DFT results

surface-hydroxylated m-ZrO2(-111) (4.5 OH_br/nm²), F atom (bonded to Hf; one of 2 alike) of intact adsorbed HfF4, at a coverage of 0.75/nm²; PBEsol ΔSCF on r2SCAN+rVV10 geometries (remark: its lab check passed, but had no case like this; a bond of the surface opens); F 1s binding energy (referenced to the vacuum level of the adsorbate-free surface, calibrated to one measured line) 689.59 eV